Simulation summary

Compound, Symmetry, Case, measured, Theory, Result
rhombohedral Pb4CdSTe4, "R3m, No. 160", -, -, SOGGA, calculated E_gap 0.39 eV
tetragonal HfZrZn2, "P4/mmm, No. 123", -, -, PBEsol, density of electronic states g(E) within roughly 0.2 eV on either side of the Fermi level 0.260 states/eV per atom; Fermi-surface average of v_F 3.240 10⁵ m/s; Voigt–Reuss–Hill shear modulus 53.04 GPa; E_VRH 139.1 GPa; directionally averaged resistivity–mean free path product 52.57 10⁻¹⁶ Ω m²; in-plane ρλ product 52.65 10⁻¹⁶ Ω m²
rhombohedral AgIrS2, "R-3m, No. 166", on the lattice of AuIrS2, -, HSE06, calculated E_gap 1.96 eV
hexagonal Al5C3N, "P63mc, No. 186", +1% uniaxial strain along [11-20], -, r2SCAN, average Poisson strain -0.211 %
ZrAgAu4, F-43m, on the lattice of ZrAgCu4, -, vdW-DF3-opt2, density of electronic states g(E) within roughly 0.2 eV on either side of the Fermi level 0.380 states/eV per atom
AlPS2Se2, P1, -, -, N12, electron effective mass m* 0.86 m0
monoclinic YScAu2Ga2, "C2/m, No. 12", -, -, HSE06, volume 19.7 Å³/atom
hexagonal SrNi2Ga3, "P6/mmm, No. 191", -, -, PET-OMat-S (machine-learned potential), formation energy from the elements -0.38 eV/atom
orthorhombic In3AlPAs3, "Pmm2, No. 25", at 2 GPa, -, LDA, calculated E_gap 0.41 eV
tetragonal Ir2PdZn4, "I4/mmm, No. 139", -, -, r2SCAN, volume 15.0 Å³/atom
Pt2Mo-type VNi2, -, +1% uniaxial strain along [001], -, r2SCAN, "density of electronic states g(E) within roughly 0.2 eV on either side of the Fermi level 0.819 states/eV per atom; Fermi-surface average of v_F 3.583 10⁵ m/s; total energy per atom referenced to zero strain 0.910 meV/atom; σ (uniaxial, tension positive) 2.639 GPa"
tetragonal aluminum phosphide, "P42/mnm, No. 136", +3% biaxial strain in the (100) plane, unstrained AlP (F-43m): static permittivity = 9.83, r²SCAN+D3(BJ)-ATM, static ε_r 9.7